DFT results

Task: estimate the r2SCAN result for PtCuAl3 (P3m1, no. 156) (on the lattice of NiCuAl3).
Answer: density of states within about 0.2 eV of the Fermi level 0.180 states/eV per atom, Drude plasma energy (mean over directions) 5.600 eV, Drude plasma energy (in the basal plane) 5.867 eV, Drude plasma energy (along c) 5.023 eV, resistivity times mean free path, ρλ (mean over directions) 15.68 10⁻¹⁶ Ω m² and resistivity times mean free path, ρλ (in the basal plane) 14.42 10⁻¹⁶ Ω m²

Task: estimate the RPBE result for CuAl2 (P-3m1, no. 164) (on the lattice of NiAl2).
Answer: density of states within about 0.2 eV of the Fermi level 0.259 states/eV per atom

Q: What does PBE give for L12 ScPt3 (Pm-3m, no. 221)?
A: The density of states within about 0.2 eV of the Fermi level is 0.694 states/eV per atom and the mean Fermi velocity is 3.802 10⁵ m/s.

Q: What does PBEsol give for NiAs-type PdTe (-0.75% biaxial strain in the (0001) plane)?
A: The density of states within about 0.2 eV of the Fermi level is 0.496 states/eV per atom, the mean Fermi velocity is 5.872 10⁵ m/s, the Drude plasma energy (mean over directions) is 5.867 eV, the Drude plasma energy (in the basal plane) is 5.321 eV, the Drude plasma energy (along c) is 6.829 eV and the resistivity times mean free path, ρλ (mean over directions) is 9.553 10⁻¹⁶ Ω m².